| Formula | Space group | Case | Method | WF [eV] | lab value |
|---|---|---|---|---|---|
| T′-La2PdO4 | I4/mmm | (101) surface, ending in O over La | r2SCAN | 4.18 | - |
| A15 vanadium-gallium | - | (110) face, a half layer of Ga termination above 2 V | r2SCAN | 4.43 | - |
| CrB-type tungsten monoboride | - | (001) face, WB termination above WB | r2SCAN | 4.50 | - |
| half-Heusler MnPtSb | - | (111) face, Mn termination above Pt | r2SCAN | 3.51 | - |
| HfRu3Ga2 | P-3m1 | (0001) face, Ga termination above Ru | r2SCAN | 4.88 | - |
| L12 Mn3Rh | Pm-3m | (100) face, 2 Mn termination above MnRh | r2SCAN | 4.28 | - |
| SrAuSn2 | Cmcm | (100) face, SrAuSn2 termination above SrAuSn2 | r2SCAN | 3.47 | - |
| HoGa2 (holmium digallide) | P6/mmm | (0001) face, Ho termination above 2 Ga | r2SCAN | 3.60 | - |
| WGe2 (tungsten digermanide) | I4/mmm | (110) face, WGe2 termination above WGe2 | r2SCAN | 4.31 | - |
| Ca2MgPt2 | Immm | (101) surface, ending in Mg over Ca | r2SCAN | 3.31 | - |
| YPt2Ge2 | P4/nmm | (001) face, Y termination above Pt | r2SCAN | 2.99 | - |
| YMn2Si2 | I4/mmm | (103) face, Mn termination above Si | r2SCAN | 3.78 | - |
| Sr6Zn2N | P2_1/c | (001) face, 2 Sr termination above N | r2SCAN | 2.51 | - |
| MgGa2V3O8 | C2/m | (110) face, V termination above Ga | r2SCAN | 4.20 | - |
| CrCoPt2 | P4/mmm | (001) face, CrCo termination above 2 Pt | r2SCAN | 4.15 | - |
| NaCl-type neodymium monophosphide | - | (111) face, a half layer of P termination above Nd | r2SCAN | 5.12 | - |
| Gd5Fe2B6 | R-3m | (0001) surface, ending in Gd over 2 Gd | r2SCAN | 2.86 | - |
| Mg6In5Sn | Immm | (100) face, Mg6In5Sn termination above Mg6In5Sn | r2SCAN | 3.95 | - |
| LaNiSi2 | Cmcm | (010) face, a half layer of La termination above Ni | r2SCAN | 1.67 | - |
| Sc7C5 | C2/m | (001) face, a half layer of C termination above Sc | r2SCAN | 3.24 | - |
| mooihoekite (Cu9Fe9S16) | - | (001) face, Cu2Fe2 (out of Cu5Fe3) termination above 8 S | r2SCAN | 5.36 | - |
| Ag3TiSe4 | P-43m | (110) face, Se termination above AgTiSe2 | r2SCAN+rVV10 | 6.32 | - |
| ZrMnSi2 | Immm | (001) surface, ending in Mn2Si4 over 2 Zr | r2SCAN | 4.53 | - |
| TiW5 | Cmmm | (110) face, Ti termination above W | r2SCAN | 3.61 | - |
| Rh3PtGe4 | Pm | (10-1) face, Ge termination above Ge and RhPt | r2SCAN | 5.01 | - |
| Be2SnGeP4 | I-4 | (101) surface, ending in Be over P | r2SCAN | 5.20 | - |
| La3Al11 | Immm | (011) face, a half layer of Al termination above Al and La | r2SCAN | 3.87 | - |
| Ru2PdGa3 | Cmmm | (110) surface, ending in Pd over Ga | r2SCAN | 4.21 | - |
| PtHg4 | Im-3m | (100) surface, ending in half a plane of Hg over Pt | r2SCAN | 4.10 | - |
| V4AlC2P | P-6m2 | (10-10) face, P (out of V2P) termination above 2 V (out of V2Al) and 2 C | r2SCAN | 4.71 | - |
| Ti2Se | Pnnm | (010) face, Ti termination above TiSe | r2SCAN | 3.93 | - |
| Pb | Fm-3m | (111) surface, ending in Pb over Pb | r2SCAN | 3.59 | work function = 4.05 eV (single crystal, (111) face, angle-resolved photoemission) |